* AlIn3P2O10 in P1, no. 1: PBE (remark: doubtful: it includes the strain energy of another functional's geometry) ΔH_mix relative to In2PO5 (P-1) and Al2PO5 (P-1) 14.50 meV atom⁻¹
* Al3InP2O10 in P1, no. 1: r2SCAN+rVV10 (remark: doubtful: it includes the strain energy of another functional's geometry) ΔH_mix relative to In2PO5 (P-1) and Al2PO5 (P-1) -124.5 meV atom⁻¹